DFT results

rubidium gold sulfide RbAu<sub>3</sub>S<sub>2</sub> in P-3m1 by DFT-PBEsol → bulk modulus B<sub>0</sub> 14 GPa
Hg3Cd5S5Se3 in P3m1 by Stillinger-Weber (force field) → bulk modulus B<sub>0</sub> 59 GPa
BaMgIn<sub>2</sub> intermetallic in Fm-3m by DFT (LDA) → bulk modulus B<sub>0</sub> 39 GPa
CaIrSn intermetallic in P4/nmm by DFT-HSE06 → bulk modulus B<sub>0</sub> 72 GPa